Calculated properties

At the HISS level, a (010)-oriented MgBeSe2 surface (No. 8) (3.8 Å film) shows a CBM depth below vacuum of 2.55 eV. According to PBEsol, a (11-20)-oriented Mg2CdZnTe4 surface (No. 160) (6.7 Å film) has a CBM depth below vacuum of 3.60 eV. According to r²SCAN+rVV10, an isolated sheet of Bi2SSeI2 (No. 6) (1 layer) (remark: doubtful) has a CBM depth below vacuum of 4.39 eV. At the r2SCAN level, a (11-20)-oriented SrGe2 surface (No. 166) (8.2 Å film) shows a CBM depth below vacuum of 3.19 eV. At the r2SCAN level, the (110) surface of Na3BrI2 (I4/mmm) (9.4 Å film) shows a CBM depth below vacuum of 1.68 eV. According to r²SCAN+D3(BJ)-ATM, a (010)-oriented K2HgTe2 surface (No. 12) (14.1 Å film) has a CBM depth below vacuum of 2.76 eV. At the PBEsol+D3(BJ) level, an isolated sheet of AlPSiS (No. 156) (1 layer) (remark: doubtful) shows a CBM depth below vacuum of 4.15 eV. At the HSE06 level, a (100)-oriented Mg2CdZnSe4 surface (No. 121) (11.8 Å film) shows a CBM depth below vacuum of 5.12 eV.